First-principles data

formula	case	method	remark	result
reaction Ni(CH2CHCH2)(Cp)* → Ni(CH2CHCH)(Cp)* + H* on Ni/Si-terminated NiSi(111) precovered with 1.9 (Cp) per nm²	1.54 nm² cell	RPBE//rev-vdW-DF2	-	transition-state energy relative to the adsorbed reactant 0.92 eV; ETS relative to the gas-phase reactant 0.70 eV
reaction SiH4* → SiH3* + H* on Si-terminated CoSi2(111) precovered with 3.4 (EtCp) per nm²	1.49 nm² cell	r²SCAN+rVV10//rev-vdW-DF2	the same calculation in rev-vdW-DF2 missed its lab check on clean surfaces' barriers; the layer has a lower arrangement that the search missed; the barrier may be too high, as the path starts above the reactants' lowest state; DFT didn't follow the whole path	transition-state energy relative to the adsorbed reactant 0.97 eV; ETS relative to the gas-phase reactant 0.72 eV
bond-breaking step that turns adsorbed RuH(PF3) into adsorbed Ru(PF3) plus hydrogen adatom on Al/Ru-terminated RuAl(110)	-	optB88-vdW//rev-vdW-DF2	the same calculation in rev-vdW-DF2 missed its lab check; a ligand is bound by another atom than usual; the barrier may be far too high, as the path may not begin at the reactant's lowest pose	transition-state energy relative to the adsorbed reactant 0.53 eV
fragmentation of adsorbed Al(CH3)Cl into AlCl and CH3 adspecies on Al-terminated Ni2Al3(10-11)	-	RPBE//rev-vdW-DF2	the barrier may be too low, as DFT didn't follow the whole path	transition-state energy relative to the adsorbed reactant 0.44 eV
H-elimination step cyclo[CH2CH2CH2CH2CH]* → cyclo[CH2CH2CH2CHCH]* + H* on an Ir(100) slab	-	optB88-vdW//rev-vdW-DF2	the same calculation in rev-vdW-DF2 missed its lab check	transition-state energy relative to the adsorbed reactant 0.27 eV
the reaction Co(EtCp)2* → Co(EtCp)* + (EtCp)* on Co(0001)	-	r²SCAN+rVV10//rev-vdW-DF2	the same calculation in rev-vdW-DF2 missed its lab check; its magnetic state may differ from rev-vdW-DF2's; the path may rise further; only an estimate, as no saddle converged	transition-state energy relative to the adsorbed reactant 1.43 eV; ETS relative to the gas-phase reactant -0.41 eV
the reaction MoH2Cp2* → MoHCp2* + H* on Si-terminated tetragonal MoSi2(112) precovered with 4.8 CH3 per nm²	1.65 nm² cell	optB88-vdW//rev-vdW-DF2	the same calculation in rev-vdW-DF2 missed its lab check on clean surfaces' barriers; the surface itself rearranges; the layer rearranges into a higher form than its reference, and a lower one may exist	transition-state energy relative to the adsorbed reactant 0.99 eV; ETS relative to the gas-phase reactant 0.37 eV
HCO* dissociation to CH* + O* on the (110) face of Al-terminated D0₂₃ (ZrAl3-type) ZrAl3	-	optB88-vdW//rev-vdW-DF2	the same calculation in rev-vdW-DF2 missed its lab check	transition-state energy relative to the adsorbed reactant 0.24 eV
reaction Ru(dmpd)2* → Ru(CH3C(CH)CHC(CH2)CH3)(dmpd)* + H* on Ru(0001) precovered with 0.6 dmpd per nm²	1.59 nm² cell, dmpd: 2,4-dimethylpentadienyl	RPBE//rev-vdW-DF2	the reactant is unbound in this method, so this means little	transition-state energy relative to the adsorbed reactant 0.31 eV
reaction Rh(acac)(cod)* → Rh(cyclo[CH2CH2CHCHCH2CHCHCH])(acac)* + H* on Rh(111) precovered with 4.5 C2H5 per nm²	1.57 nm² cell, acac: acetylacetonate, cod: 1,5-cyclooctadiene	optB88-vdW//rev-vdW-DF2	the same calculation in rev-vdW-DF2 missed its lab check on clean surfaces' barriers	transition-state energy relative to the adsorbed reactant 0.97 eV
Cu(CH3C(CH2)CH3)* ⟶ Cu* + CH3C(CH2)CH3* over the mixed Al/Cu termination of θ-phase CuAl2(101)	-	r²SCAN+rVV10//rev-vdW-DF2	the same calculation in rev-vdW-DF2 missed its lab check	transition-state energy relative to the adsorbed reactant 0.61 eV
CH3CH2OH(ads) → CH2CH2OH(ads) + H(ads) on acetylacetonate-covered Mo(110) (2.3 ligands/nm²)	1.75 nm² cell, acac: acetylacetonate	RPBE//rev-vdW-DF2	the layer has a lower arrangement that the search missed; the reactant is unbound in this method, so this means little	transition-state energy relative to the adsorbed reactant 1.20 eV
dissociation of adsorbed NH3 into NH2* and H* on Al-terminated NiAl(100)	-	RPBE//rev-vdW-DF2	-	transition-state energy relative to the adsorbed reactant 0.90 eV; ETS relative to the gas-phase reactant -0.01 eV
C2H5* dissociation to CH3CH* and H* on C54-phase TiSi2(131) with mixed Si/Ti termination (indexed with a < b < c)	-	RPBE//rev-vdW-DF2	-	transition-state energy relative to the adsorbed reactant 0.88 eV
reaction Al(CH3)2Cl* → Al(CH3)2* + Cl* on Al-terminated γ-TiAl(110) precovered with 4.4 N(CH3)2 per nm²	1.37 nm² cell	RPBE//rev-vdW-DF2	the saddle has no imaginary mode on a rigid slab; the layer rearranges into a higher form than its reference, and a lower one may exist; the reactant is unbound in this method, so this means little	transition-state energy relative to the adsorbed reactant 1.90 eV
dissociation of adsorbed Al(CH3)2Cl into adsorbed Al(CH3)2 and Cl on Al/Rh-terminated RhAl(110) with 15.8 preadsorbed Al atoms per nm²	1.01 nm² cell	RPBE//rev-vdW-DF2	the surface itself rearranges	transition-state energy relative to the adsorbed reactant 0.21 eV; ETS relative to the gas-phase reactant -0.27 eV; ΔEa,app (covered − clean), with gas-phase reference states 0.14 eV
bond-breaking step that turns adsorbed CH3OH into adsorbed CH3O plus hydrogen adatom on Si/Ti-terminated Ti5Si3(0001)	-	rev-vdW-DF2	this method missed its lab check; the program warned about an electronic state; the saddle is mainly another motion than the bond's breaking	transition-state energy relative to the adsorbed reactant 0.17 eV; ETS relative to the gas-phase reactant -0.91 eV
SiH2I2(ads) → SiH2I(ads) + I(ads) over Cl-precovered (7.2 per nm²) Ru/Si-terminated RuSi(110) of the CsCl type	0.97 nm² cell	RPBE//rev-vdW-DF2	the layer rearranges into a higher form than its reference, and a lower one may exist; an adsorbed state may be short-lived; the surface itself rearranges; only an estimate, as no saddle converged; the reactant is unbound in this method, so this means little	transition-state energy relative to the adsorbed reactant 0.91 eV
SiCl2CH3* dissociation into CH3* and SiCl2* on W(110)	-	RPBE//rev-vdW-DF2	only an estimate, as no saddle converged; further bonds break past the saddle	transition-state energy relative to the adsorbed reactant 1.02 eV
Hf(CH2)(ads) → Hf(ads) + CH2(ads) on HfSi(210) (b < c < a), Si termination	-	RPBE//rev-vdW-DF2	-	transition-state energy relative to the adsorbed reactant 1.06 eV
reaction HfCpNCl* → HfCpN* + Cl* on Hf/N-terminated HfN(100)	-	r²SCAN+rVV10//rev-vdW-DF2	the same calculation in rev-vdW-DF2 missed its lab check	transition-state energy relative to the adsorbed reactant 0.69 eV
the reaction CHCCHCHCO* → CHCHCCH* + CO* on Pt(111)	-	optB88-vdW//rev-vdW-DF2	the same calculation in rev-vdW-DF2 missed its lab check	transition-state energy relative to the adsorbed reactant 0.64 eV